DFT results

According to r²SCAN+rVV10, B1 C8 Rb1 (#174) has an incompressibility of 91 GPa.

At the r2SCAN level, a (210)-oriented Al2 Hf3 Si1 Ta2 surface (#63) shows an electron work function of 4.2 eV.

According to r2SCAN, Br2 Cs1 Mn2 Sb1 (#62) has a mean atomic volume of 35 Å³/atom.

At the r²SCAN+U level, Ge1 Ni1 O5 Pt1 (#58) shows a maximum local moment m_max of 1.67 μ_B, a saturation magnetic polarisation Js of 0.00 T and a min(E_non-FM) − EFM of -8 meV per magnetic atom.

According to r2SCAN, In1 O4 Ru1 (#166) has a theoretical band gap Eg of 0.0 eV.

According to r2SCAN, Be2 C3 W2 (#194) has an incompressibility of 315 GPa.

According to r2SCAN, Cu1 Ga1 Ti6 (#25) has a mean atomic volume of 16 Å³/atom.

At the r2SCAN level, Sr4Cr3O10 (I4/mmm) shows a mean atomic volume of 12 Å³/atom.

According to HSE06, Ca1 Na1 Sb1 (#216) has a theoretical band gap Eg of 2.2 eV.

At the r2SCAN level, Mn4Co4Ni (P-3m1) shows a magnetic moment per atom of 2.5 Bohr magnetons per atom.

According to r²SCAN+U, Fe21 O40 Ti9 (#1) has a magnetic moment per atom of 0.1 Bohr magnetons per atom.

According to r2SCAN, a (001)-oriented Ba1 Li2 Sn1 surface (#59) has a surface energy γ of 0.7 J/m^2.

According to r2SCAN, Ba3 Bi4 Rh1 Sc1 (#12) has a magnetic moment per atom of 0.0 Bohr magnetons per atom.

At the GW (G0W0 from r²SCAN) level, Ag6 K1 La1 O12 Sb1 Sc3 (#149) (start: r²SCAN) shows a theoretical band gap Eg of 2.9 eV.

According to r2SCAN, Ga1 Lu1 O1 (#148) has a mean atomic volume of 16 Å³/atom.

At the r2SCAN level, β-tricalcium dinitride shows an incompressibility of 77 GPa.

According to r²SCAN+rVV10, Th5CdAs4 (I4/m) has a mean atomic volume of 28 Å³/atom.

At the r2SCAN level, Cu1 Ga3 V4 (#115) shows a heat of formation of -0.2 eV per atom.

At the r²SCAN+rVV10 level, ordered AlSb0.8P0.2 (#9) shows a magnetic moment per atom of 0.0 Bohr magnetons per atom.

According to r2SCAN, Al2 Co1 Mn5 Ta4 (#115) has a r²SCAN-calculated μ_0M_s of 0.27 T.

According to r2SCAN, Na1 Nb1 O6 Rh2 (#12) has a magnetic moment per atom of 0.0 Bohr magnetons per atom.

According to HSE06, Al1 In1 O3 (#194) has a theoretical Eg (direct) of 4.44 eV, a mass per unit volume of 5.83 g/cm³ and an E_compound − E_competing phases of 36 meV/atom.

According to r2SCAN, a (100)-oriented orthorhombic niobium oxide phosphate surface (#62) has a surface energy γ of 0.9 J/m^2.

According to AMSET (on r²SCAN's bands), BaCu2S2 (P21/c) has an electron mobility in the cell of 44.2 cm²/(V s) and a hole mobility (μh) of the cell's absorber of 10.3 cm²/(V s).

At the r2SCAN level, Co1 Mg6 Ru3 (#155) shows a mass per unit volume of 5.16 g/cm³, an E_compound − E_competing phases of 55 meV/atom, an E_coh per atom of 3.44 eV per atom and a density of states at the Fermi energy of 0.59 per eV per atom.

Measurements on CaSe (NaCl type, Fm-3m) find a smallest direct gap of 4.9 eV (single crystal, 2 K, direct gap at X point). According to r²SCAN+rVV10, zinc-blende calcium monoselenide (ISPIN = 1) has a theoretical Eg (direct) of 3.74 eV.

According to r2SCAN, a (01-11)-oriented Be1 N1 O1 Sc1 surface (#156) (remark: may be polar) has a surface energy γ of 1.5 J/m^2.

According to r2SCAN, Sr3Al2P4 (C2/c) has a modulus of rigidity (G) of 33 GPa and a modulus of elasticity of 83 GPa.

At the r2SCAN level, MnFeRuSn (I-4m2) shows a heat of formation of 0.0 eV per atom.

At the r²SCAN+rVV10 level, Cu2 Hg2 Se5 Sn1 (#20) shows a heat of formation of -0.3 eV per atom.

According to r2SCAN, a (113)-oriented Lu1 Os4 Sn2 Ta1 surface (#123) has a surface energy γ of 2.3 J/m^2.

At the r2SCAN level, Ga2 Mo1 O6 (#13) shows a mean atomic volume of 11 Å³/atom.